When C$_4$H$_{12}$I$_4$N$_2$ (space group P$\bar{1}$) (at 3 gigapascals) is calculated with hybrid DFT (HSE06), the lowest optical-branch frequency at the BZ center (negative for an imaginary mode) is 47.14 cm-1.
When Cd$_2$Al$_2$Se$_3$Te$_2$ (space group P$\bar{3}$m1) is calculated with rev-vdW-DF2, the lowest optical-branch frequency at the BZ center (negative for an imaginary mode) is 28.54 cm-1.
We ran PET-OMat-S (machine-learned potential) on Sc4FePt (space group P4/mmm) and found that its lowest optical-branch frequency at the BZ center (negative for an imaginary mode) is 59.93 cm-1.
We ran hybrid DFT (HSE06) on MoCoSi (space group P4/nmm) and found that its lowest optical-branch frequency at the BZ center (negative for an imaginary mode) is 159.3 cm-1.
We ran PET-OMat-S (machine-learned potential) on CoGaAl2 (space group Cmcm) and found that its lowest optical-branch frequency at the BZ center (negative for an imaginary mode) is 91.91 cm-1.
We ran DFT-PBEsol on SiO$_2$ (space group Ia$\bar{3}$d) (ε$_{biax}$ = +1.5% in the (111) plane) and found that its lowest optical-branch frequency at the BZ center (negative for an imaginary mode) is 32.59 cm-1, its mean high-frequency relative permittivity is 2.052, its directionally averaged long-wavelength refractive index is 1.432 and its extraordinary minus ordinary refractive index is -0.010. Experiment gives unstrained SiO2 (amorphous) an electronic permittivity of 2.1. Experiment gives unstrained SiO2 (quartz) a refractive index of 1.544 (at 589 nm, uniaxial crystal). Experiment gives unstrained SiO2 (quartz, P3121) a size of the birefringence of 0.00906 (single crystal, at 632.8 nm).
When SiC (space group P$\bar{3}$m1) is calculated with PET-OMAD-S (machine-learned potential), the lowest optical-branch frequency at the BZ center (negative for an imaginary mode) is 154.2 cm-1.
When CClF$_3$ (space group Cmc2$_1$) (at 4 gigapascals) is calculated with rVV10, the lowest optical-branch frequency at the BZ center (negative for an imaginary mode) is 57.31 cm-1.
We ran DFT-PBEsol on ScNi$_2$ (space group Fd$\bar{3}$m) and found that its lowest optical-branch frequency at the BZ center (negative for an imaginary mode) is 112.7 cm-1.
We ran PET-OMAD-S+D3(BJ) (machine-learned potential) on C4H6O2Se2 (space group P-1) (on the lattice of C4H6O2S2) and found that its lowest optical-branch frequency at the BZ center (negative for an imaginary mode) is 43.37 cm-1.
When gamma-ZrH (space group P4$_2$/mmc) (ε$_{biax}$ = +1.6% in the (001) plane) is calculated with DFT (r2SCAN), the lowest optical-branch frequency at the BZ center (negative for an imaginary mode) is 149.4 cm-1.
We ran PET-OMAD-S (machine-learned potential) on Li3NbO4 (space group P2/c) and found that its lowest optical-branch frequency at the BZ center (negative for an imaginary mode) is 105.6 cm-1.
When CoNi3 (space group I4/mmm) is calculated with SevenNet-l3i5 (machine-learned potential), the lowest optical-branch frequency at the BZ center (negative for an imaginary mode) is 158.3 cm-1.
When MnIr$_8$ (space group I4/mmm) is calculated with DFT-PBEsol, the lowest optical-branch frequency at the BZ center (negative for an imaginary mode) is 111.1 cm-1.
When Fe3GaSn2 (space group P6/mmm) is calculated with MACE-MPA-0 (machine-learned potential) (remark: not the ground state), the lowest optical-branch frequency at the BZ center (negative for an imaginary mode) is 91.25 cm-1.
When BaBi$_2$O$_4$ (space group Cmcm) is calculated with MACE-MPA-0 (machine-learned potential), the lowest optical-branch frequency at the BZ center (negative for an imaginary mode) is -133.6 cm-1.
We ran DFT (r2SCAN) on CrCo$_2$ (space group Pnma) and found that its lowest optical-branch frequency at the BZ center (negative for an imaginary mode) is 155.5 cm-1.
We ran MACE-MPA-0 (machine-learned potential) on Mg$_2$HgS$_2$Te (space group Imm2) and found that its lowest optical-branch frequency at the BZ center (negative for an imaginary mode) is 46.77 cm-1.
We ran hybrid DFT (HSE06) on Lu$_2$ZnGe$_2$ (space group Immm) and found that its lowest optical-branch frequency at the BZ center (negative for an imaginary mode) is 67.48 cm-1.
When GaAl$_5$As$_6$ (space group Pmm2) (at 1 gigapascals) is calculated with DFT-PBEsol, the lowest optical-branch frequency at the BZ center (negative for an imaginary mode) is 60.15 cm-1.
When BiPb2TaO6 (space group I4/m) is calculated with MACE-MPA-0 (machine-learned potential), the lowest optical-branch frequency at the BZ center (negative for an imaginary mode) is -120.7 cm-1.
When TiSi (space group Cmmm) (ε = +1.5% along [001], all other strain components zero) is calculated with MACE-MPA-0 (machine-learned potential), the lowest optical-branch frequency at the BZ center (negative for an imaginary mode) is 137.3 cm-1.
We ran DFT-PBEsol on Ca$_2$MgAg$_4$Cd$_3$ (space group P$\bar{4}$m2) and found that its lowest optical-branch frequency at the BZ center (negative for an imaginary mode) is 42.63 cm-1.
We ran PET-OMat-S (machine-learned potential) on LaVMnP2 (space group I-4m2) and found that its lowest optical-branch frequency at the BZ center (negative for an imaginary mode) is 107.0 cm-1.
When C26H10N4 (space group P-1) (at 6 GPa) is calculated with rVV10 (remark: doubtful: the cell isn't fully relaxed), the lowest optical-branch frequency at the BZ center (negative for an imaginary mode) is 56.31 cm-1.
We ran MACE-MPA-0 (machine-learned potential) on Ti$_2$SiMoC$_4$ (space group P3m1) and found that its lowest optical-branch frequency at the BZ center (negative for an imaginary mode) is 46.19 cm-1.
We ran DFT-PBEsol on InYAl$_2$N$_4$ (space group P3m1) and found that its lowest optical-branch frequency at the BZ center (negative for an imaginary mode) is 52.33 cm-1, its mean high-frequency relative permittivity is 6.373 and its directionally averaged long-wavelength refractive index is 2.524.
We ran DFT-PBEsol on Ca2AuO2Cl (space group R-3m) and found that its lowest optical-branch frequency at the BZ center (negative for an imaginary mode) is 74.35 cm-1, its mean high-frequency relative permittivity is 4.231, its directionally averaged long-wavelength refractive index is 2.057 and its extraordinary minus ordinary refractive index is -0.095.
We ran DFT-PBEsol on LiRa2ReO6 (space group Fm-3m) and found that its lowest optical-branch frequency at the BZ center (negative for an imaginary mode) is 90.20 cm-1.
When Ga$_2$TeS (space group P4/mmm) is calculated with DFT-PBEsol, the lowest optical-branch frequency at the BZ center (negative for an imaginary mode) is -126.3 cm-1.
We ran hybrid DFT (HSE06) on CaRuC (space group P4/nmm) and found that its lowest optical-branch frequency at the BZ center (negative for an imaginary mode) is 88.76 cm-1.
We ran DFT-PBEsol on In$_3$GaTe$_2$S$_2$ (space group F222) and found that its lowest optical-branch frequency at the BZ center (negative for an imaginary mode) is -54.57 cm-1.